compound; system; functional; remark; transition level below conduction band (0/-2) [eV]; transition level below conduction band (0/-1) [eV]; transition level below conduction band (-1/-2) [eV]
interstitial O2 in a-InGaZnO4 (cooling rate 3 K/ps); sites beside voids, averaged; HISS; "a learned potential made the glass; not checked against measurements, and a related check on crystals missed"; 0.98; 1.10; 0.86